crystal & symmetry & functional & remark & ΔE_mix vs. Cmmm Pb3SnS4 and Cmmm Hg3SnS4 [meV/atom] \\
\hline
Hg2PbSnS4 & #65 & PBEsol & doubtful: the cell and its end members may not have kept one structure & 24.90 \\